Simulation summary

Within PET-OMat-S+D3(BJ) (machine-learned potential), ZnCd6S7 [I-4m2, tetragonal] is found to have a second-order elastic constant C44 of 26.30 GPa.
Within rVV10, PtHfSi [F-43m, cubic] is found to have a second-order elastic constant C44 of 74.23 GPa, a polycrystalline Poisson's ratio ν (Hill average) of 0.331, a speed of sound (longitudinal, polycrystalline) of 4.506 km s⁻¹, a transverse wave speed cT in a polycrystalline solid of 2.264 km s⁻¹ and a Debye temperature from elastic constants of 281.4 K.
V2TaC2Si [P3m1, trigonal] was studied in PET-OMat-S (machine-learned potential), where its second-order elastic constant C44 equals 170.8 GPa, its polycrystalline Poisson's ratio ν (Hill average) equals 0.245, its speed of sound (longitudinal, polycrystalline) equals 7.014 km s⁻¹, its transverse wave speed cT in a polycrystalline solid equals 4.074 km s⁻¹ and its Debye temperature from elastic constants equals 597.5 K.
NiMnAs2 [P-3m1, trigonal] was studied in MACE-MPA-0 (machine-learned potential) (remark: not the ground state; doubtful: it relaxed to a cell whose proportions differ from the given one's by over 8%), where its second-order elastic constant C44 equals 76.74 GPa, its polycrystalline Poisson's ratio ν (Hill average) equals 0.244, its speed of sound (longitudinal, polycrystalline) equals 5.043 km s⁻¹, its transverse wave speed cT in a polycrystalline solid equals 2.934 km s⁻¹ and its Debye temperature from elastic constants equals 388.5 K.
MnCoAg2O4 [I-4m2, tetragonal] was studied in PET-OMat-S (machine-learned potential), where its second-order elastic constant C44 equals 31.00 GPa, its polycrystalline Poisson's ratio ν (Hill average) equals 0.385, its speed of sound (longitudinal, polycrystalline) equals 5.014 km s⁻¹, its transverse wave speed cT in a polycrystalline solid equals 2.167 km s⁻¹ and its Debye temperature from elastic constants equals 319.8 K.
AlCuNiCo [I-4m2, tetragonal] was studied in SevenNet-l3i5 (machine-learned potential), where its second-order elastic constant C44 equals 98.72 GPa, its polycrystalline Poisson's ratio ν (Hill average) equals 0.354, its speed of sound (longitudinal, polycrystalline) equals 6.128 km s⁻¹, its transverse wave speed cT in a polycrystalline solid equals 2.917 km s⁻¹ and its Debye temperature from elastic constants equals 431.9 K.
InGa2Al2Sb5 [R3m] was studied in PET-MAD-S 1.6 (machine-learned potential), where its second-order elastic constant C44 equals 22.54 GPa, its polycrystalline Poisson's ratio ν (Hill average) equals 0.274, its empirical Vickers hardness estimate equals 3.827 GPa, its speed of sound (longitudinal, polycrystalline) equals 4.030 km s⁻¹, its transverse wave speed cT in a polycrystalline solid equals 2.248 km s⁻¹ and its Debye temperature from elastic constants equals 238.8 K.
Within SevenNet-0 (machine-learned potential), Hg2SSe [P3m1] is found to have a second-order elastic constant C44 of 8.94 GPa.
Within SevenNet-0 (machine-learned potential), Ni2PdPt [I4/mmm, tetragonal] is found to have a second-order elastic constant C44 of 94.55 GPa, a polycrystalline Poisson's ratio ν (Hill average) of 0.373, a speed of sound (longitudinal, polycrystalline) of 4.699 km s⁻¹, a transverse wave speed cT in a polycrystalline solid of 2.112 km s⁻¹ and a Debye temperature from elastic constants of 299.0 K.
Experiment gives Rb (Im-3m) a C44 of 1.71 GPa (cubic, single crystal, 170 K) and a Poisson's ratio of 0.3 (bcc). elemental rubidium [Im-3m, cubic] was studied in optB88-vdW, where its second-order elastic constant C44 equals 3.88 GPa and its polycrystalline Poisson's ratio ν (Hill average) equals 0.353.
In2GaSb3 [P3m1] was studied in DFT (PBE) (remark: doubtful), where its second-order elastic constant C44 equals 18.38 GPa, its polycrystalline Poisson's ratio ν (Hill average) equals 0.276, its empirical Vickers hardness estimate equals 3.080 GPa, its speed of sound (longitudinal, polycrystalline) equals 3.507 km s⁻¹, its transverse wave speed cT in a polycrystalline solid equals 1.952 km s⁻¹ and its Debye temperature from elastic constants equals 199.1 K.
Within DFT (PBE), B2 rhodium aluminide [Pm-3m, cubic] is found to have a second-order elastic constant C44 of 108.9 GPa, a polycrystalline Poisson's ratio ν (Hill average) of 0.299, a speed of sound (longitudinal, polycrystalline) of 6.306 km s⁻¹, a transverse wave speed cT in a polycrystalline solid of 3.377 km s⁻¹ and a Debye temperature from elastic constants of 471.1 K.
NiZn2O3 [P-3m1, trigonal] (at the lattice parameters of Mn2NiO3) was studied in PET-OMat-S (machine-learned potential), where its second-order elastic constant C44 equals 36.28 GPa, its polycrystalline Poisson's ratio ν (Hill average) equals 0.340, its speed of sound (longitudinal, polycrystalline) equals 5.266 km s⁻¹, its transverse wave speed cT in a polycrystalline solid equals 2.591 km s⁻¹ and its Debye temperature from elastic constants equals 392.2 K.
In the lab, InPt3 (Pm-3m) shows a Debye temperature of 272 K (Cu3Au type, calorimetric, extrapolated to 0 K). L12 InPt3 [Pm-3m, cubic] was studied in DFT (PBE), where its second-order elastic constant C44 equals 81.80 GPa, its polycrystalline Poisson's ratio ν (Hill average) equals 0.352, its speed of sound (longitudinal, polycrystalline) equals 4.018 km s⁻¹, its transverse wave speed cT in a polycrystalline solid equals 1.919 km s⁻¹ and its Debye temperature from elastic constants equals 252.0 K.
Within MACE-MPA-0 (machine-learned potential), Ga7N3As3P [R3m, rhombohedral] is found to have a second-order elastic constant C44 of 33.16 GPa.
Within MACE-MPA-0 (machine-learned potential), ZrMg2GeO6 [R3, rhombohedral] is found to have a second-order elastic constant C44 of 79.03 GPa, a polycrystalline Poisson's ratio ν (Hill average) of 0.271, a speed of sound (longitudinal, polycrystalline) of 7.344 km s⁻¹, a transverse wave speed cT in a polycrystalline solid of 4.116 km s⁻¹ and a Debye temperature from elastic constants of 614.8 K.